Calculated properties

formula & symmetry & system & method & remark & formation enthalpy [eV] \\
\hline
HfMoCN & P3m1 & neutral Hf vacancy, 36-atom cell, from the pure elements & r2SCAN & - & 2.54 \\
Mg$_4$TeSe$_3$ & R3m & neutral Se-site vacancy (site 2 of 3), (0001) biaxial strain ε = -3% (indexed on the ordered crystal's axes), 32 atoms per cell, elemental reference states & r2SCAN & doubtful: it includes the strain energy of another functional's geometry & 4.76 \\
Sc$_4$SeS$_5$ & - & neutral S-site vacancy (site 3 of 5) in a sheet, 30-atom supercell, elemental reference states & PBE & - & 2.44 \\
WTaS3Se & P3m1 & neutral Se-on-Ta antisite, 24-atom cell, from the pure elements & PBE+D3(BJ) & - & 4.91 \\
tantalum mononitride & P-3m1 & neutral N-site vacancy, 36-atom cell, N-rich growth conditions & PBEsol & - & 4.04 \\
MnZn3 & P4/mmm & neutral Zn vacancy (site 2 of 2), 32-atom cell, Zn-rich & PBE & - & 1.01 \\
HgMgS$_2$ & R3m & neutral S-site vacancy (next to 1 Hg and 3 Mg), 28-atom supercell, elemental reference states & MACE-MPA-0 (machine-learned potential) & - & 2.44 \\
Hf2ZrS4Se2 & C2/m & neutral Se-on-Hf antisite, 27-atom cell, from the pure elements & rev-vdW-DF2 & doubtful: it includes the strain energy of another functional's geometry & 5.42 \\